| crystal | space group | method | result |
|---|---|---|---|
| potassium neptunium titanium sulfide (K3Np2TiS6) | C2/m, No. 12 | DFT-r2SCAN | energy above the ground-state hull 39 meV/atom; cohesive energy 4.63 eV/atom; mass per unit volume 4.51 g/cm^3; formation energy per atom including spin-orbit coupling -1.796 eV/atom |
| C17H18BrO2P | P-1 | r²SCAN + spin-orbit coupling | valence-band spin splitting 0.00 meV; valence-band spin-splitting constant 0.00 eV Å; conduction-band spin splitting 0.00 meV; spin-splitting parameter α of the conduction band 0.00 eV Å |
| C16H10Br12 | P-1, No. 2 | DFT-r2SCAN | r²SCAN bandgap excluding SOC 2.64 eV |
| NiIrSbO6 | P42nm | r²SCAN+U | n(Sb 5p) per atom summed over filled states 1.0; normalized first moment of the occupied Sb 5p projected density of states about the VBM -5.75 eV; n(O 2p) per atom summed over filled states 5.0; normalized first moment of the occupied O 2p projected density of states about the VBM -3.76 eV |